Simulation summary

| formula | symmetry | observed | theory | result |
|---|---|---|---|---|
| Ba$_2$SrTc$_2$N$_6$ | C2/m | - | r2SCAN shifted to the HSE06 gap | index of refraction at 589 nm for light polarized 9° from the c-axis 2.25; refractive index along the b axis at 589 nm 2.64; refractive index nearly perpendicular to (100) at a wavelength of 589 nm 2.65 |
| Cs$_2$NaTlSb$_2$ | Ibam | - | r2SCAN+rVV10 shifted to the HSE06 gap | index of refraction along a at a wavelength of 589 nm 2.88; refractive index along the b axis at 589 nm 3.17; c-axis refractive index at 589 nm 4.90 |
| Tl$_3$NbBr$_2$F$_6$ | P$\bar{3}$m1 | - | r2SCAN shifted to the HSE06 gap | real part of the refractive index at 589 nm with the electric field perpendicular to c 1.99; c-axis refractive index at 589 nm 2.15 |
| RbTl$_2$PaSe$_4$ | P2/m | - | r2SCAN+rVV10 shifted to the HSE06 gap | n(589 nm) nearly ⊥ ab 2.72; refractive index along the b axis at 589 nm 3.03; RI at 589 nm (vibration direction 6° from a) 3.43 |
| Na$_2$Bi$_5$AuO$_{11}$ | P4/mbm | - | r2SCAN shifted to the HSE06 gap | real part of the refractive index at 589 nm with the electric field perpendicular to c 2.36; c-axis refractive index at 589 nm 2.48 |
| NaCu$_2$O$_2$ | Pnma | - | r2SCAN shifted to the HSE06 gap | index of refraction along a at a wavelength of 589 nm 2.39; refractive index along the b axis at 589 nm 2.66; c-axis refractive index at 589 nm 2.09 |
| Bi$_2$Mg$_4$O$_9$ | P$\bar{3}$c1 | - | r2SCAN shifted to the HSE06 gap | real part of the refractive index at 589 nm with the electric field perpendicular to c 2.20; c-axis refractive index at 589 nm 2.11 |
| AcMgPbI | R$\bar{3}$m | - | r2SCAN shifted to the HSE06 gap with spin–orbit coupling | real part of the refractive index at 589 nm with the electric field perpendicular to c 4.58; c-axis refractive index at 589 nm 4.05 |
| La$_2$Si$_2$O$_7$ | P2$_1$/c | La2Si2O7 (phase not stated): refractive index = 1.762 (at 589 nm, greatest principal value) | r2SCAN shifted to the HSE06 gap | RI at 589 nm (vibration direction 10° from a) 1.73; refractive index along the b axis at 589 nm 1.79; n(589 nm) nearly ⊥ ab 1.79 |
| C₈H₂₂CeCl₃O₃ | P-1 | - | r2SCAN+rVV10 shifted to the HSE06 gap | index of refraction at 589 nm for light polarized 23° from the c-axis 1.51; RI at 589 nm (vibration direction 34° from a) 1.53; refractive index for 589 nm light polarised at an angle of 45° to the b-axis 1.54 |
| C12H14CaN8 | P21/c | - | r2SCAN+rVV10 shifted to the HSE06 gap | n(589 nm) for E ⊥ bc 1.68; c-axis refractive index at 589 nm 1.74; refractive index along the b axis at 589 nm 1.75 |
| Na$_2$IrH$_7$ | C2/c | - | r2SCAN+rVV10 shifted to the HSE06 gap | index of refraction at 589 nm for light polarized 21° from the c-axis 1.83; RI at 589 nm (vibration direction 57° from a) 1.84; refractive index along the b axis at 589 nm 1.85 |
| Cs$_2$Ce$_2$PaS$_6$ | C2/m | - | r2SCAN+rVV10 shifted to the HSE06 gap | refractive index at 589 nm normal to the ab plane 2.07; index of refraction along a at a wavelength of 589 nm 2.23; refractive index along the b axis at 589 nm 2.29 |
| β-Cu$_2$V$_2$O$_7$ | - | refractive index = 2.055 (β, at 589 nm) | r2SCAN shifted to the HSE06 gap | refractive index nearly perpendicular to (100) at a wavelength of 589 nm 1.98; refractive index along the b axis at 589 nm 2.25; index of refraction at 589 nm for light polarized 7° from the c-axis 2.26 |
| Pb$_4$HgBr$_8$ | C2/m | - | r2SCAN+rVV10 shifted to the HSE06 gap | index of refraction at 589 nm for light polarized 66° from the c-axis 2.29; refractive index along the b axis at 589 nm 2.33; RI at 589 nm (vibration direction 16° from a) 2.35 |
| AgMg$_2$AlS$_4$ | I$\bar{4}$2m | - | r2SCAN shifted to the HSE06 gap | real part of the refractive index at 589 nm with the electric field perpendicular to c 2.19; c-axis refractive index at 589 nm 2.15 |
| LiAuGa$_2$Se$_4$ | I$\bar{4}$ | - | r2SCAN shifted to the HSE06 gap | real part of the refractive index at 589 nm with the electric field perpendicular to c 3.04; c-axis refractive index at 589 nm 2.95 |
| Y$_4$GaSbS$_9$ | Aea2 | - | r2SCAN shifted to the HSE06 gap | index of refraction along a at a wavelength of 589 nm 2.90; refractive index along the b axis at 589 nm 2.83; c-axis refractive index at 589 nm 2.74 |
| PbCdF$_6$ | P$\bar{3}$1c | - | r2SCAN shifted to the HSE06 gap | real part of the refractive index at 589 nm with the electric field perpendicular to c 1.59; c-axis refractive index at 589 nm 1.61 |
| GdHICl | P-3m1 | - | r2SCAN+rVV10 shifted to the HSE06 gap | real part of the refractive index at 589 nm with the electric field perpendicular to c 2.19; c-axis refractive index at 589 nm 2.12 |
| CaInGaF$_6$ | P312 | - | r2SCAN shifted to the HSE06 gap | real part of the refractive index at 589 nm with the electric field perpendicular to c 1.60; c-axis refractive index at 589 nm 1.59 |
| CaBiFeO5 | P21/c | - | r2SCAN+U shifted to the HSE06 gap | refractive index nearly perpendicular to (100) at a wavelength of 589 nm 2.01; index of refraction at 589 nm for light polarized 4° from the c-axis 2.09; refractive index along the b axis at 589 nm 2.23 |
| Na4MoO5 | P-1 | - | r2SCAN shifted to the HSE06 gap | refractive index for 589 nm light polarised at an angle of 15° to the b-axis 1.90; index of refraction at 589 nm for light polarized 29° from the c-axis 1.90; RI at 589 nm (vibration direction 39° from a) 2.01 |
| Rb$_2$PaI$_2$Br$_4$ | I4/mmm | - | r2SCAN+rVV10 shifted to the HSE06 gap | real part of the refractive index at 589 nm with the electric field perpendicular to c 1.80; c-axis refractive index at 589 nm 1.83 |
| Sr$_2$CdSbP | Cmc2$_1$ | - | r2SCAN+rVV10 shifted to the HSE06 gap | index of refraction along a at a wavelength of 589 nm 3.52; refractive index along the b axis at 589 nm 3.60; c-axis refractive index at 589 nm 3.64 |
| CsRb$_2$PdCl$_5$ | P4/mbm | - | r2SCAN+rVV10 shifted to the HSE06 gap | real part of the refractive index at 589 nm with the electric field perpendicular to c 1.73; c-axis refractive index at 589 nm 1.82 |
| Cs2AgCuCl4 | Fddd | - | r2SCAN+rVV10 shifted to the HSE06 gap | index of refraction along a at a wavelength of 589 nm 1.77; refractive index along the b axis at 589 nm 1.75; c-axis refractive index at 589 nm 1.73 |
| K$_2$P$_2$O$_5$F$_2$ | C2/c | - | r2SCAN shifted to the HSE06 gap | RI at 589 nm (vibration direction 36° from a) 1.47; refractive index along the b axis at 589 nm 1.47; index of refraction at 589 nm for light polarized 34° from the c-axis 1.51 |
| Er3CuSnS7 | P63 | - | r2SCAN shifted to the HSE06 gap | real part of the refractive index at 589 nm with the electric field perpendicular to c 2.79; c-axis refractive index at 589 nm 2.77 |
| MgMnI4 | C2/m | - | r2SCAN+U+rVV10 shifted to the HSE06 gap | n(589 nm) for E ⊥ bc 2.15; c-axis refractive index at 589 nm 2.20; refractive index along the b axis at 589 nm 2.20 |
| LiIn(IO$_3$)$_4$ | P$\bar{1}$ | - | r2SCAN+rVV10 shifted to the HSE06 gap | RI at 589 nm (vibration direction 33° from a) 1.97; index of refraction at 589 nm for light polarized 34° from the c-axis 2.05; refractive index for 589 nm light polarised at an angle of 3° to the b-axis 2.17 |
| BaSnGeO$_5$ | C2/c | - | r2SCAN shifted to the HSE06 gap | RI at 589 nm (vibration direction 11° from a) 1.85; index of refraction at 589 nm for light polarized 35° from the c-axis 1.87; refractive index along the b axis at 589 nm 1.89 |